DFT results

t-Hf0.5Zr0.5O2 (101) slab in vacuum (P42/nmc, 5 cation layers), alternating Hf/Zr planes, NH replacing O at a coverage of 4 per 45 Å² per side, indexed to a 3.6 × 3.6 × 5.2 Å cell / r2SCAN+rVV10 (remark: the same calculation in HSE06 missed its lab check; sensitive to the arrangement of H; the k-mesh can miss a band edge) / ionization energy from the bulk VBM at the surface with the higher vacuum level 6.02 eV / depth of the bulk valence band maximum below the lower of the two surface vacuum levels 5.96 eV
polar o-phase (Pca21) HfO2 (001) film with 8 layers of metal ions and vacuum on both sides, [001] polar axis, 1×2 in-plane supercell, 1 extra O²⁻ on the positive surface and 1 missing from the negative surface per 52 Å² / one-shot HSE06 on r2SCAN+rVV10 orbitals and geometries (remark: not checked against measurements; the k-mesh can miss a band edge) / ionization energy at the positive polar face 8.11 eV / ionization potential of the negatively polarized surface 8.11 eV / depth of the conduction band minimum below the vacuum level of the positive polar face 2.98 eV / electron affinity χ of the negatively poled surface 2.98 eV / calculated band gap (counting any surface states) 5.14 eV
self-standing TiO2(001) film of 6 cationic layers derived from the bulk brookite structure, indexing cell 9.2 Å × 5.4 Å × 5.1 Å, NH3 uptake of 1 per 50 Å² per side / one-shot HSE06 on r2SCAN+rVV10 orbitals and geometries (remark: not checked against measurements; sensitive to the arrangement of H; the k-mesh can miss a band edge) / mean IE of the two faces 6.96 eV
polar o-phase (Pca21) ZrO2 (001) film with 2 layers of metal ions and vacuum on both sides, [001] polar axis, F⁻ ions added on the positive face and oxygen replaced with fluorine on the negative, 1 per face per 27 Å², face polarity from the unrelaxed cut / HSE06 on r2SCAN+rVV10 geometries (remark: not checked against measurements; the film left that phase as it relaxed, and what it became depends on the search; the k-mesh can miss a band edge) / ionization energy at the positive polar face 9.59 eV / ionization potential of the negatively polarized surface 8.65 eV / depth of the conduction band minimum below the vacuum level of the positive polar face 4.30 eV / electron affinity χ of the negatively poled surface 3.37 eV / calculated band gap (counting any surface states) 5.28 eV
unsupported 6-cation-layer slab model of the (100) surface of cubic fluorite CeO2 (Fm-3m), clean surface / HSE06 on r2SCAN+rVV10 geometries (remark: not checked against measurements; the k-mesh can miss a band edge) / mean IE of the two faces 7.88 eV / EA (average of both surfaces) 4.73 eV / calculated band gap (counting any surface states) 3.15 eV
a free-standing (110) film of 3 cation layers cut from rutile (P42/mnm) GeO2, bare / one-shot HSE06 on r2SCAN+rVV10 orbitals and geometries (remark: not checked against measurements; the k-mesh can miss a band edge) / mean IE of the two faces 8.89 eV / EA (average of both surfaces) 5.72 eV / calculated band gap (counting any surface states) 3.16 eV
free-standing rutile (P42/mnm) SnO2(110) slab with 4 cation layers, clean surface / r2SCAN+rVV10 (remark: the same calculation in HSE06 missed its lab check; the k-mesh can miss a band edge) / mean bulk-based ionization potential (IP) of the top and bottom surfaces 8.32 eV
unsupported (100) nanosheet of 8 cation layers taken from cubic rock-salt MgO (Fm-3m), clean surface / r2SCAN+rVV10 (remark: not checked against measurements; the k-mesh can miss a band edge) / mean IE of the two faces 5.47 eV / EA (average of both surfaces) 1.21 eV / calculated band gap (counting any surface states) 4.27 eV
a free-standing (110) film of 11 cation layers cut from zinc blende (F-43m) ZnO, indexed on a 4.5 × 4.5 × 4.5 Å cell, bare / one-shot HSE06 on r2SCAN+rVV10 orbitals and geometries (remark: not checked against measurements; the k-mesh can miss a band edge) / mean IE of the two faces 7.20 eV / EA (average of both surfaces) 4.60 eV / calculated band gap (counting any surface states) 2.59 eV
β-Ga2O3(-201) slab in vacuum (6 cation layers, bulk space group C2/m), indexed on a 12.2 × 3.0 × 5.8 Å cell, 2×1 cell, with 2 × (O replaced by NH) on each face per 45 Å² cell / r2SCAN+rVV10 (remark: the same calculation in HSE06 missed its lab check; sensitive to the arrangement of H; the k-mesh can miss a band edge) / mean bulk-based ionization potential (IP) of the top and bottom surfaces 6.99 eV
a free-standing (0001) film of 8 cation layers cut from α (corundum, R-3c) Al2O3, indexed on a 4.8 × 4.8 × 13.0 Å cell, with 1 NH3 taken up on each face per 20 Å² cell / r2SCAN+rVV10 (remark: not checked against measurements; sensitive to the arrangement of H; the k-mesh can miss a band edge) / mean IE of the two faces 2.78 eV
free-standing (100) film of 6 cation layers cut from body-centred tetragonal (P42/mnm) AlN, indexed with a = 5.3 Å, b = 5.3 Å, c = 3.1 Å, no adsorbates / one-shot HSE06 on r2SCAN+rVV10 orbitals and geometries (remark: this method missed its lab check; the k-mesh can miss a band edge) / mean bulk-based ionization potential (IP) of the top and bottom surfaces 6.79 eV